Within GGA-PBE, TaSbO5 (space group I4mm) (remark: without LO-TO splitting) is found to have a highest phonon wavenumber at q = 0 (without LO–TO splitting) of 944 cm^-1.